Computed values

Aluminum substituting for hafnium paired with interstitial copper (Al_Hf–Cu_i) in monoclinic HfO2 (charge +3, spin 1/2, about C1 symmetry, nucleus: O with 1 Cu at 1.80 Å, 1 Al at 2.18 Å and 2 Hf at 2.23 to 2.36 Å, 2.61 Å from the atom with the most spin) was studied in HSE06, where its smallest-magnitude principal value of the ¹⁷O hyperfine tensor equals 0.41 MHz, its intermediate-magnitude principal value of the ¹⁷O hyperfine tensor equals 1.29 MHz, its largest-magnitude principal value of the ¹⁷O hyperfine tensor equals -14.0 MHz and its core correction A1c to the ¹⁷O Fermi-contact hyperfine coupling equals 4.23 MHz.
Within HSE06, iridium substituting for aluminum (IrAl) in α-Al2O3 (charge +2, spin 1, about C1 symmetry, nucleus: O with 1 Ir at 1.87 Å and 3 Al at 1.92 to 2.12 Å, 1.87 Å from the atom with the most spin) is found to have a smallest-magnitude principal value of the ¹⁷O hyperfine tensor of 11.7 MHz, an intermediate-magnitude principal value of the ¹⁷O hyperfine tensor of -14.4 MHz, a largest-magnitude principal value of the ¹⁷O hyperfine tensor of -28.7 MHz and a core correction A1c to the ¹⁷O Fermi-contact hyperfine coupling of 17.3 MHz.
Within HSE06, hafnium substituting for zirconium paired with niobium substituting for zirconium (HfZr–NbZr) in baddeleyite (ZrO2) (charge -1, spin 1, about C1 symmetry, nucleus: O with 3 Zr at 2.14 to 2.22 Å and 1 Nb at 2.27 Å, 2.27 Å from the atom with the most spin) is found to have a smallest-magnitude principal value of the ¹⁷O hyperfine tensor of 0.26 MHz, an intermediate-magnitude principal value of the ¹⁷O hyperfine tensor of 1.13 MHz, a largest-magnitude principal value of the ¹⁷O hyperfine tensor of 3.78 MHz and a core correction A1c to the ¹⁷O Fermi-contact hyperfine coupling of 0.54 MHz.
Vanadium (V, which isn't a vacancy) on Mg's site in MgO [Fm-3m] (charge +1, spin 1, about D4h symmetry, nucleus: O with 1 V at 2.02 Å and 5 Mg at 2.13 to 2.21 Å, 2.02 Å from the atom with the most spin, mean of 4 alike) was studied in HSE06, where its smallest-magnitude principal value of the ¹⁷O hyperfine tensor equals -3.21 MHz, its intermediate-magnitude principal value of the ¹⁷O hyperfine tensor equals 3.54 MHz, its largest-magnitude principal value of the ¹⁷O hyperfine tensor equals 4.03 MHz and its core correction A1c to the ¹⁷O Fermi-contact hyperfine coupling equals 0.06 MHz.